Calculated properties

1. isolated neutral W–Hg atom pair, lowest state found, E(AB) − E(A) − E(B): scalar-relativistic CCSD(T) (remark: not checked against measurements; lacks spin-orbit coupling, which matters here) interaction energy at a separation of 1.2 Å 133.4 eV, interaction energy at a separation of 1.3 Å 87.50 eV, interaction energy at a separation of 1.4 Å 58.35 eV, interaction energy at a separation of 1.5 Å 39.14 eV, interaction energy at a separation of 1.6 Å 26.25 eV, interaction energy at a separation of 2 Å 5.057 eV
2. decomposition of adsorbed Al(C₂H₅)₃Cl to adsorbed Al(C₂H₅)₂Cl and adsorbed C₂H₅ on Al/Ir-terminated IrAl(110): harmonic transition-state theory on rev-vdW-DF2 (remark: this method missed its lab check on barriers; a bond is so stretched that an adsorbate may be little more than its pieces; the barrier may be far too high, as the path may not begin at the reactant's lowest pose; the path may not begin at the reactant's pose; no saddle was found on the path) log10 k_fwd (s⁻¹) at 200 °C 9.6, log10 k_fwd (s⁻¹) at 300 °C 10.4, log10 k_fwd (s⁻¹) at 400 °C 11.0
3. hydrogen-terminated silicon (110) with one Si-H bond per top-layer atom, etch step (*Si)(*SiH)SiF2 + HF(g) + NH3(g) → (*Si)SiF3 + *SiH2 + NH3(g) (HF breaking the Si-Si chain bond, with NH3 as the proton's relay; once the site has reacted with 1 HF), 1.25 nm² slab model: transition-state theory on r²SCAN+rVV10 (remark: this method missed its lab check on barriers) log10 of the rate constant of crossing the barrier in s⁻¹ (from an intermediate, 25 °C) 1.5, log10 of the rate constant of crossing the barrier in s⁻¹ (from an intermediate, 250 °C) 6.6, log10 of the rate constant of crossing the barrier in s⁻¹ (from an intermediate, 600 °C) 9.4
4. monoclinic ZrO₂ [P2₁/c], mercury substituting for zirconium (Hg_Zr), total magnetization (μB): 1 for q = +1, 0 for q = 0, metastable minimum for q = +1: HISS (remark: such values missed their lab check) reorganisation energy λ for q = +1, starting at the q = 0 equilibrium geometry 1.00 eV, SHR in charge state +1, from the geometry of charge state 0 25, effective phonon energy ħΩ in charge state +1, along the +1/0 configuration coordinate 33 meV, reorganisation energy λ for q = 0, starting at the q = +1 equilibrium geometry 1.12 eV, SHR in charge state 0, from the geometry of charge state +1 30, effective phonon energy ħΩ in charge state 0, along the +1/0 configuration coordinate 32 meV
5. InGaZnO₄ [P2/m], iridium substituting for gallium (Ir_Ga), ordered cations, ground-state configuration in each charge state: r2SCAN (remark: not checked against measurements) lowest eigenvalue of the elastic dipole tensor in charge state +2, with the Fermi level at the VBM (positive for lattice expansion) 6.8 eV, middle eigenvalue of the elastic dipole tensor, charge state +2, EF at the valence band maximum (positive for lattice expansion) 9.7 eV, largest principal elastic dipole component, q = +2, Fermi level referenced to and set at the VBM (positive sign for lattice dilation) 15.1 eV
6. gaseous TaH3, name: tantalum trihydride: ωB97M-V//ωB97X-D3(BJ) Ta 5d contribution to the orbital occupied by the extra electron at the optimized anion geometry 99 %, r_rms (added-electron orbital, anion at its optimized geometry) 1.4 Å
7. N_O defect in a-In-Zn-O (In/Zn = 1/3), on a fourfold-coordinated O site with Zn (1.98, 2.03, 2.04 Å) and In (2.06 Å) neighbors in the pristine host: DD-PBE0 (remark: a learned potential made the glass; not checked against measurements, and a related check on crystals missed; a single hole may be bound too weakly; one site in one model) E_CBM - E(+1/0) 0.74 eV, E_CBM - E(0/−1) 0.93 eV, E(+1/0) - E_VBM 1.90 eV, E(0/−1) - E_VBM 1.71 eV
8. gas-phase reaction AlMe2(NEt2) → AlMe2 + NEt2: a collision-limit estimate on PBE0-D3(BJ) (remark: not checked against measurements) upper bound on log10(k∞/s⁻¹) at 200 °C -21.2, upper bound on log10(k∞/s⁻¹) at 300 °C -14.1, upper bound on log10(k∞/s⁻¹) at 400 °C -9.1
9. 3C-GaP, gallium–phosphorus divacancy (V_Ga–V_P), minimum-energy configuration at every charge state: HSE06 (remark: not checked against measurements) minimum principal component of the elastic dipole tensor for q = 0 (positive = expansive) -2.5 eV, intermediate eigenvalue of the elastic dipole tensor in charge state 0 (positive for lattice expansion) 2.3 eV, maximum eigenvalue of the elastic dipole tensor Pij for q = 0 (positive = expansive) 2.3 eV
10. a regular Si-Si bond with added S near the interface of SiO2 on Si(001) (model 2), 1.9 Å into the Si from interface 1: HSE06 (remark: one site in one model; the passivant doesn't stay bonded at the defect; the defect moves or rebonds away from this site; not checked against measurements) passivation reaction energy (negative if exothermic) exchanging atoms with orthorhombic S8 (Fermi level at mid-gap of Si) -0.39 eV, passivation reaction energy (negative if exothermic) from H2S, releasing H2 (Fermi level at mid-gap of Si) 0.04 eV
11. gas-phase reaction GaMe3 + HF → GaMe2F + CH4: ωB97M-V//PBE0-D3(BJ) ΔrH(298 K) -123.7 kJ mol⁻¹, Gibbs energy change on reaction at 298 K and 1 bar -123 kJ mol⁻¹, Gibbs energy change on reaction at 500 K and 1 bar -123 kJ mol⁻¹, Gibbs energy change on reaction at 700 K and 1 bar -122 kJ mol⁻¹
12. CH₃O* → CH₃* + O* on Ir(211): harmonic transition-state theory on RPBE//rev-vdW-DF2 log10 k_fwd (s⁻¹) at 200 °C -2.0, log10 k_fwd (s⁻¹) at 300 °C 0.7, log10 k_fwd (s⁻¹) at 400 °C 2.5, log10(k_rev/s⁻¹) at 300 °C, per site at unit coverages -6.4